{"compound": "polar o-phase (Pca21) HfO₂ (001) film with 6 layers of metal ions and vacuum on both sides", "system": "polar axis c, 1×2 cell, with 2 × (OH⁻ added on the positive face and H⁺ added on the negative face), doped with 1 Y for Hf and 1 interstitial H per 52 Å² cell, dopants in the outermost cation layer at the polarization's positive face", "method": "r2SCAN+rVV10", "remark": "not checked against measurements", "solution energy (taking up bixbyite Y2O3 and H2O and giving off monoclinic HfO2) [eV per Y]": -1.386}
{"compound": "polar o-HfO₂ with 6.25% of the cations replaced by Mn and 3.12% of the O sites left vacant as compensation", "system": "stress-free, one quasi-random Hf30Mn2O62 cell, uniform polarization reversal with oxygen crossing the cation planes, through Pbcm", "method": "HSE06 on r2SCAN+rVV10 geometries", "remark": "not checked against measurements", "ferroelectric switching barrier [meV per formula unit]": 177.1}
{"compound": "gas-phase dissociative ionization e⁻ + TeMe(NCO) → Te(NCO) + CH3⁺ + 2 e⁻", "method": "r2SCAN-D4//ωB97X-D3(BJ)", "remark": "not checked against measurements", "thermochemical threshold at 0 K [eV]": 12.20}
{"compound": "the gas-phase dissociative ionization e⁻ + SiH2BrI → SiH2I⁺ + Br + 2 e⁻", "method": "B2GP-PLYP-D3(BJ)//ωB97X-D3(BJ)", "remark": "not checked against measurements", "thermochemical threshold at 0 K [eV]": 11.38}
{"compound": "dissociative electron ionisation of an isolated BiOCl molecule into BiO⁺, atomic chlorine and 2 outgoing electrons", "method": "PBE0-D3(BJ)//ωB97X-D3(BJ)", "remark": "not checked against measurements", "thermochemical threshold at 0 K [eV]": 11.19}
{"compound": "amorphous Al₂O₃ surface with an OH density of 7.2 nm⁻²", "system": "reaction Zr(NMe2)4 → Zr(NMe2)3* + NMe2* (Zr(NMe2)4 = tetrakis(dimethylamido)zirconium), 1.11 nm² cell, gas at 10 Pa", "method": "transition-state theory on r2SCAN+rVV10", "remark": "this method missed its lab check on sticking probabilities; crowded by its periodic images; includes a surface proton's move; one patch of a glass that a learned potential made; other bonds change too; the saddle may be that of another motion; the slab has a lower form; with estimated vibrations", "log10 of the forward prefactor in s⁻¹ at 250 °C, with the adsorbed state as the initial state": 11.8, "log10 of the rate constant from the adsorbed state in s⁻¹ at 250 °C": 1.5}
{"compound": "CH₃NH₂ adsorbed on tetragonal MoSi₂(110) with mixed Mo/Si termination", "method": "rev-vdW-DF2", "d_min(N–Mo), adsorbate N to surface Mo [Å]": 2.33, "length of the C–H bond in the adsorbed state [Å]": 1.10, "length of the C–N bond in the adsorbed state [Å]": 1.48, "length of the N–H bond in the adsorbed state [Å]": 1.02}
{"compound": "S_i in bcc Mo at the asymmetric Σ75 GB (3 4̄ 0)/(2 1̄1 10), 52.2°", "system": "site ranked 13 of 93 from the most stable by a learned potential, 0.67 solute atoms per nm²", "method": "LAK + Landauer transport", "remark": "the same calculation in r2SCAN missed its lab check on pure metals' clean boundaries", "change in specific resistance relative to the clean grain boundary [fΩ m²]": 0.028, "areal resistance [fΩ m²]": 1.03, "average reflection probability R for electrons incident from the (3 4̄ 0) grain [%]": 54.2, "average reflection probability R for electrons incident from the (2 1̄1 10) grain [%]": 53.5, "area-normalised Landauer conductance, G/A [×10¹⁵ S/m²]": 0.5245}
{"compound": "SiGe:P (F-43m, [P] = 1.5×10²¹ cm⁻³, 6.25% of the Si sublattice)", "system": "ordered alloy, periodic array of neutral dopants, at the undoped r2SCAN lattice, no spin-orbit coupling", "method": "r2SCAN", "remark": "the same calculation in HSE06 missed its lab check", "calculated electron-induced band gap change in the pristine host (jellium model, equal carrier density) [eV]": -0.017}
{"compound": "SiC", "space_group": "P6₃mc, no. 186", "system": "P_C at the (0001) double Shockley stacking fault (2SSF) of type (6,2), 4H polytype, Zhdanov numbers counted towards the Si face, charge +1, relative to its cubic site in the bulk on the polar fault's lower-energy side", "method": "HSE06 on r2SCAN geometries (VASP)", "remark": "not checked against measurements; uncertain by about 0.01 eV from the potential step across the fault", "site energy at 0.9 Å from the fault center toward the cation face (cubic stacking) [eV]": 0.172, "site energy at 1.6 Å from the fault center toward the anion face (cubic stacking) [eV]": 0.104, "site energy at 4.1 Å from the fault center toward the anion face (cubic stacking) [eV]": 0.006}
{"compound": "H/Si(110) (1 H on each first-layer Si)", "system": "reaction Si-H* + GeH4 → Si-GeH3* + H2, 1.25 nm² cell, gas at 10 Pa", "method": "transition-state theory on optB88-vdW//r2SCAN+rVV10", "remark": "r2SCAN+rVV10 missed its lab check on sticking probabilities; an upper limit", "log10 of the net turnover frequency in s⁻¹ at 150 °C, neglecting competing reactions": -21.9, "log10 of the net turnover frequency in s⁻¹ at 250 °C, neglecting competing reactions": -17.3, "log10 of the net turnover frequency in s⁻¹ at 350 °C, neglecting competing reactions": -14.1, "log10 of the net turnover frequency in s⁻¹ at 450 °C, neglecting competing reactions": -11.8}
{"compound": "rutile TiO2 with 1 Si for Ti in 8 formula units", "system": "(001) film at -2% biaxial strain, space group C2/m", "method": "r2SCAN+rVV10", "remark": "not checked against measurements", "energy of the strained cell relative to the stress-free cell [meV per formula unit]": 29.0, "mean in-plane stress σ∥ (tension positive) [GPa]": -8.1}
{"compound": "TaCl₄", "space_group": "C2/m, no. 12", "method": "RPBE//rev-vdW-DF2", "remark": "not checked against measurements", "Gibbs free energy of formation at 200 °C from solid Ta and Cl₂ gas at 1 bar (harmonic approximation) [eV atom⁻¹]": -0.898, "Gibbs free energy of formation at 300 °C from solid Ta and Cl₂ gas at 1 bar (harmonic approximation) [eV atom⁻¹]": -0.833, "Gibbs free energy of formation at 400 °C from solid Ta and Cl₂ gas at 1 bar (harmonic approximation) [eV atom⁻¹]": -0.770}
{"compound": "transition state of the gas-phase reaction Hf(N(CH3)2)3Cp + HOSiH2OSiH2OH → Hf(OSiH2OSiH2OH)(N(CH3)2)3 + CpH", "system": "singlet path; path: proton relay through the neighboring OH; second reactant: a molecular model of a pair of neighbouring silanols; surface modeled: silica", "method": "ωB97X-D3(BJ)", "magnitude of the imaginary wavenumber [cm^-1]": 1151, "sum of Hirshfeld charges on the atoms of the first reactant [e]": 0.00}
{"compound": "C14 Laves phase LuOs₂", "method": "r2SCAN + SOC + Boltzmann transport", "remark": "the same calculation in r2SCAN missed its lab check; the mean free path is too short for Boltzmann transport to be reliable", "a-axis electron mean free path at 295 K, ρλ/ρph [nm]": 1.19, "c-axis electron mean free path at 295 K, ρλ/ρph [nm]": 1.10, "current-weighted electron mean free path along the a axis at 295 K [nm]": 1.38, "electron mean free path along [001], weighted by contribution to the current, at 295 K [nm]": 1.20}
{"compound": "TaH3(cyclo[CCHCHCHCH])Cp adsorbed on Si-terminated TaSi2(10-12)", "method": "optB88-vdW//rev-vdW-DF2", "remark": "the same calculation in rev-vdW-DF2 missed its lab check", "energy of formation from Ta(s), CH₄(g) and H₂(g) [eV]": 9.21}
{"compound": "CH₃CNC adsorbed on δ-Ni₂Si(100) (b < a < c setting) with Ni termination", "method": "optB88-vdW//rev-vdW-DF2", "remark": "the same calculation in rev-vdW-DF2 missed its lab check", "formation energy w.r.t. CH₄(g) + NH₃(g) + H₂(g) [eV]": 4.42}
{"compound": "the gas-phase dissociative electron attachment e⁻ + Ge(OAc)2 → Ge(OAc) + OAc⁻", "method": "PBE0-D3(BJ)//ωB97X-D3(BJ)", "remark": "not checked against measurements", "thermochemical threshold at 0 K [eV]": 0.94}
{"compound": "graphite(0001) surface", "system": "one impact of a neutral 48 eV Ar atom, incident along the normal, on a line that passes 0.70 Å from C at the top and 0.72 Å from C at the top, slab at 0 K", "method": "RPBE molecular dynamics", "remark": "not checked against measurements; the slab relaxed to another structure in this functional; one trajectory, not a mean", "kinetic energy retained by the reflected argon [eV]": 7.36, "reflected Ar energy as a percentage of its incident energy [%]": 15.3}
{"compound": "the reaction CCHCHCHCHC* + O* → CCHCHCCHC* + OH* on Rh(111)", "method": "RPBE//rev-vdW-DF2", "remark": "not checked against measurements", "energy of reaction with all species adsorbed separately [eV]": 0.59}
{"compound": "wurtzite AlN alloyed with Zn and Si at 8.33% and 8.33% of the cation sites, respectively", "system": "(0001) film at +3% biaxial strain, one quasi-random Al40Zn4Si4N48 cell, single domain", "method": "r2SCAN+rVV10", "clamped-ion e33 [C/m2]": -0.33, "ion-relaxation contribution to e33 [C/m2]": 2.36, "clamped-ion component C33 of the elastic tensor [GPa]": 426}
{"compound": "low-density non-crystalline InGaZnO₄ (mass density 5.53 g/cm³)", "system": "Ga atom (neighbours O at 1.84, 1.87, 1.88 and 1.92 Å; nearest metal Ga at 2.82 Å; 2.29 Å from the defect) at an O vacancy (charge +2; the missing O was bonded to 1 Ga and 3 Zn; nearest metals Ga at 2.3 Å, Zn at 2.6 Å, Zn at 3.1 Å, Zn at 3.5 Å and Ga at 3.6 Å)", "method": "r2SCAN", "remark": "not checked against measurements; a learned potential made the glass; without the cell's charged background, about 0.2 eV higher per unit of positive charge; with the core hole its sign may differ", "Ga 1s binding energy shift in the initial-state approximation, relative to the Ga mean in the pristine film [eV]": 0.77, "initial-state contribution to the Ga 1s binding energy shift, referenced to the same atom with no defect present [eV]": 0.61}
{"compound": "CuAl₂", "space_group": "I4/mcm, no. 140", "system": "Br interstitial migration, in the fastest direction, along [001], under 1 bar of Br2, as if the solution stayed dilute and no compound formed", "method": "PBEsol + harmonic transition-state theory on rescaled r2SCAN geometries and vibrations", "remark": "not checked against measurements; the small cell strains the interstitial, raising its energy; the small cell strains the saddle, raising its energy; the whole cell distorts at a saddle, so it may depend much on the cell's size; one saddle of the network is mostly a move of host atoms, with an assumed prefactor; one hop wasn't confirmed by a DFT saddle, so a barrier may be higher", "log10 P (permeability in atoms/m/s, T = 100 °C)": -27.0, "log10 P (permeability in atoms/m/s, T = 400 °C)": -7.0, "log10 P (permeability in atoms/m/s, T = 800 °C)": 2.3}
{"compound": "hydrogenated a-SiCN containing 39 atom % H (Si₃₆N₂₂C₂₈H₅₄ supercell)", "system": "one H2 molecule, at one cell's bottleneck, in a ring of 13 Si, 10 C and 3 N atoms, centred 1.99 Å from the nearest atom of the undisturbed glass, closest contact H to H 2.13 Å", "method": "r2SCAN+rVV10", "remark": "not checked against measurements; the glass is a bond-switching model", "permeation energy barrier ΔE_perm (top of the easiest pathway through the glass, with the free gas as zero) [eV]": 0.21, "diffusion energy barrier ΔE_diff (top of the easiest pathway through the glass, with the lowest-energy site as zero) [eV]": 0.34, "permeation-barrier zero-point correction ΔE_ZPE [eV]": 0.08}
{"compound": "BaCd", "space_group": "Pm3̄m, no. 221", "system": "r2SCAN structure", "method": "r2SCAN + SOC + Boltzmann transport with a constant mean free path", "remark": "the same calculation in r2SCAN missed its lab check", "ordinary RH at 295 K (low-field limit, negative if electron-like) [×10⁻¹⁰ m³/C]": 1.82}
{"compound": "cyclo[CH(O)CHCHCHCHCH]* → C₆H₆* + O* on Ru(101̄5)", "method": "r2SCAN+rVV10//rev-vdW-DF2", "remark": "the same calculation in rev-vdW-DF2 missed its lab check", "energy barrier for the surface reaction from the adsorbed initial state [eV]": 0.60}
{"compound": "TiN(100) (clean surface)", "system": "MoCl5 adsorbed on a full inhibitor layer of CF3COOH (bound by CF3COOH → C2O2F3* + ½ H2; 5.6 per nm²), 1.78 nm² cell, gas at 10 Pa", "method": "transition-state theory on rev-vdW-DF2//r2SCAN+rVV10", "remark": "not checked against measurements; with estimated vibrations", "log10 of the equilibrium fractional coverage of the molecular (non-dissociated) precursor state at 400 °C, ignoring its reactions": -11.7}
{"compound": "MoO(HCl)(NH)Cl₂* → MoO(NH)Cl₂* + HCl* on the Mo/N-terminated β-Mo₂N(001) surface", "method": "r2SCAN+rVV10//rev-vdW-DF2", "remark": "the same calculation in rev-vdW-DF2 missed its lab check; only an estimate, as no saddle converged", "energy barrier for the surface reaction from the adsorbed initial state [eV]": 0.28}
{"compound": "hydrogen adatom on Si-terminated PtSi(011) (axes chosen so that b < a < c)", "method": "rev-vdW-DF2", "net Bader charge of the adsorbate [e]": -0.61, "ΔΦ (after minus before adsorption) at one adsorbate per 1.58 nm² [eV]": -0.03, "highest-frequency harmonic mode of the adsorbate [cm^-1]": 2091}
{"compound": "free-standing monolayer 1T-PtSe₂ with one Pt vacancy and one adsorbed Co atom", "method": "RPBE on r2SCAN+rVV10 geometries", "remark": "not checked against measurements; may not be converged; a trap on the path costs more to leave; from below, a trap on the path costs more to leave", "through-layer migration barrier for an atom landing on the upper face, relative to its landing site [eV]": 0.06, "energy barrier for penetration through the sheet from below, measured from the landing site [eV]": 2.82}
{"compound": "gaseous ZnCl2(NMe3)", "system": "name: dichloro(trimethylamine)zinc", "method": "ωB97M-V//ωB97X-D3(BJ)", "Zn 4s character of the added electron's orbital in the geometry-optimised anion [%]": 53, "Cl 3p character of the added electron's orbital in the geometry-optimised anion [%]": 16, "excess-electron orbital weight outside the occupied free-atom shells (relaxed anion) [%]": 23, "rms radius of the anion orbital holding the extra electron after geometry relaxation [Å]": 2.1}
{"compound": "two-atom system of uncharged Ni and Ge in free space", "system": "lowest electronic state found, classical scattering by the repulsive part of the potential, by centre-of-mass energy", "method": "scalar-relativistic CCSD(T)", "remark": "not checked against measurements; less sure, as one determinant describes the pair poorly", "σm at 100 eV [Å²]": 3.55, "σm at 300 eV [Å²]": 2.27}